First-principles data

According to rev-vdW-DF2, atomic H adsorbed on Al/Ni-terminated NiAl(110) precovered with 8.5 Cl per nm² (0.94 nm² cell) has a nearest surface Ni distance from adsorbate H of 1.62 Å and a nearest surface Al distance from adsorbate H of 1.90 Å.